Calculated properties

crystal, space group, case, theory, remark, result
SiCl adsorbed on Si-terminated tetragonal MoSi2(112), -, -, RPBE//rev-vdW-DF2, the same calculation in rev-vdW-DF2 missed its lab check; the surface itself rearranges, "ΔEf (vs. SiH4(g), HCl(g), H2(g)) -0.62 eV"
copper (Cu), #225, "cleavage along a (111) plane doped with Be at Cu sites, 4.52 Be per nm² or 1 per 4 primitive cells of the plane, neutral cell, cut between atomic planes 2.06 Å apart, with Be on the relaxed surface after cleaving", DFT-r2SCAN, -, E_vac − EF (of the face with Be) 4.88 eV
a-SiO2 with an OH site density of 4.1 sites/nm², -, "reaction MoOF4 → MoOF3* + F* at a full inhibitor layer of (dimethylamino)trimethylsilane (bound by SiMe3(NMe2) + H* → SiC3H9* + C2H7N; 2.8 per nm²), 1.45 nm² cell", ωB97M-V//r2SCAN+rVV10, "not checked against measurements; a product has no bond to the surface, and might desorb; one patch of a glass that a learned potential made; the slab has a lower form", E(adsorbed products) − E(separated reactants) -0.65 eV
SiO2/Si0.75Ge0.25(001) system with the in-plane lattice parameter fixed to that of Si, -, Si atom (bonded to 2 Si at 2.35 to 2.36 Å and 1 Ge at 2.37 Å; 2.3 Å from the defect's centre; 3.4 Å into the Si0.75Ge0.25 from the interface) at a Si vacancy (charge -1; spin moment 1 μB; 4.8 Å into the Si0.75Ge0.25 from the interface) in a stack, HSE06 ΔSCF, "atoms' shifts narrowly missed their lab check; one small model of the interface; the alloy is an ordered stand-in; the mean of any spin-split line; includes a move of the unpaired electrons, which photoemission may not show; the frozen core made Si's shifts 12% too large in test molecules; not converged with the cell's size", Si 2p binding energy shift referenced to the average in the interior of defect-free Si0.75Ge0.25 -0.95 eV
m-hafnium(IV) oxide, -, "N_i defect, net spin 1 μB at charge 0 and 0 μB at charge -1", DFT-r2SCAN, "the host also self-traps holes; from an extrapolated curve; such barriers missed their lab check, and real ones can be far lower", "classical hole trapping barrier from configuration-coordinate potential energy curves, defect charge -1 before capture 0.08 eV"
"HN(CH3)2 on Si-terminated MnP-type RhSi(011), axes b < a < c", -, -, rev-vdW-DF2, this method missed its lab check on binding energies, "ΔG of adsorption at 200 °C and a pressure of 10 Pa, harmonic adsorbate model -0.29 eV; ΔG of adsorption at 300 °C and a pressure of 10 Pa, harmonic adsorbate model -0.04 eV; ΔG of adsorption at 400 °C and a pressure of 10 Pa, harmonic adsorbate model 0.21 eV"
single Ta atom on suspended single-layer 1H-MoS2 with one V_S in the top face, -, -, RPBE on r2SCAN+rVV10 geometries, "not checked against measurements; from below, a trap on the path costs more to leave", "energy barrier for penetration through the sheet from above, measured from the landing site 3.32 eV; ΔE‡ for upward passage through the sheet, relative to the landing site on the lower face 1.75 eV"
clean (110) facet of Mo, -, "MoO2Cl2 adsorbed on a full inhibitor layer of (dimethylamino)trimethylsilane (bound by SiMe3(NMe2) → SiC5H14N* + ½ H2; 2.0 per nm²), less one molecule per cell,, 1.54 nm² cell", optB88-vdW//r2SCAN+rVV10, not checked against measurements, molecular adsorption energy (negative if bound) -5.07 eV
wurtzite GaN with 4.17% Li and 8.33% Hf on the cation sublattice, -, "stress-free, one quasi-random Ga42Hf4Li2N48 cell, single domain", DFT (LDA), the same calculation in r2SCAN+rVV10 missed its lab check, "piezoelectric coefficient d33 4.5 pm/V; piezoelectric coefficient d31 -2.1 pm/V; piezoelectric coefficient d15 -3.6 pm/V; d33,f piezo coefficient of a clamped thin film (c-axis direction) 3.11 pm/V"
aqueous cleavage of the Si-Si bond of SiH(OH)-SiH2 in the ring SiH(OH)(SiH2)3 (a cluster model of amorphous silicon) by OH⁻, -, "3 further explicit waters, etchant at 1 mol/L, associative path", DLPNO-CCSD(T)/CBS//B3LYP-D4 plus ωB97M-V/SMD solvation, this method missed its lab check; the change with temperature is unreliable, "log₁₀(k_TST/s⁻¹) per bond (80 °C, [etchant] = 1 M) 4.0"
the gas-phase reaction MoF5Cl → MoF5 + Cl, -, -, a collision-limit estimate on ωB97M-V//PBE0-D3(BJ), not checked against measurements, "log10(k∞,max/s⁻¹) at 200 °C -2.1; log10(k∞,max/s⁻¹) at 300 °C 1.3; log10(k∞,max/s⁻¹) at 400 °C 3.7"
zinc-blende carborundum, -, "Bi_Si defect, charge +1, no free-carrier scattering, 1e20 defects/cm³", PBEsol (partly with r2SCAN force constants) + T-matrix and Boltzmann transport, "the same calculation in r2SCAN missed its lab check on dopants that give free carriers; the defect's scattering is probably a little low; from a small supercell, whose images affect the defect strongly", κ_lat at room temperature with boundary scattering (L = 20 nm) 30.5 W m⁻¹ K⁻¹; κ_lat at room temperature with boundary scattering (L = 100 nm) 67.5 W m⁻¹ K⁻¹; κ_lat at room temperature with boundary scattering (L = 1000 nm) 103 W m⁻¹ K⁻¹
hafnon (hafnium(IV) silicate), -, La_Hf defect, r2SCAN with HSE06 band edges, a further charge may be stable; this method missed its lab check, highest stable charge state 0.00 e; minimum stable charge state -1 e
"anatase TiO2:Mg,H (1 Mg replacing Ti, 2 interstitial H, 8-formula-unit cell)", -, "lowest arrangement found, stress-free, space group P1, the ideal anatase cell's axes a ≤ b", DFT (LDA), the same calculation in r2SCAN+rVV10 missed its lab check, soft TO mode frequency for E ∥ a 132 1/cm; soft TO mode frequency for E ∥ b 130 1/cm; soft-mode frequency along the c axis 313 1/cm; relative weight of the soft mode in the phonon part of the permittivity (E ∥ a) 0.15; soft-mode fraction of the ionic dielectric constant along b 0.16; fractional soft-mode contribution to ε_ion along c 0.26
amorphous oxide with a metal composition of In:Ga:Zn = 2:2:1, -, "O atom (bonded to 2 Ga and 1 Zn at 1.81 to 1.99 Å), defect-free, quenched sample 8", DFT-r2SCAN, such values missed their lab check; a learned potential made the glass, ¹⁷O quadrupole coupling C_Q (eQV_zz/h) 5.02 MHz; EFG asymmetry parameter η 0.22
BaSnO3 in its perovskite form, -, "(111) film at 0% biaxial strain, space group Pm-3m", HSE06 on r2SCAN+rVV10 geometries, not checked against measurements, computed band gap Eg 2.63 eV